Computed values

[r2SCAN] RhCo (I4_1/amd, #141), (1 1 0) surface, thickness t = 9.0 Å: γ_surf = 2.35 J m-2